| Formula | Space group | System | Functional | Result |
|---|---|---|---|---|
| orthorhombic SiP<sub>2</sub> | Pbam | C dopant on a P site (C<sub>P</sub>), Wyck. 4h, x/a = 0.04, y/b = 0.88, z/c = 0.5 | r2SCAN+rVV10 with HSE06 band edges | number of unpaired electrons in the 0 charge state 1; number of unpaired electrons in the -1 charge state 0.00 |
| Ba2CaC6O6N6 | R-3 | Ba on Ca's site | r2SCAN with HSE06 band edges | number of unpaired electrons in the +1 charge state 1; number of unpaired electrons in the 0 charge state 0.00 |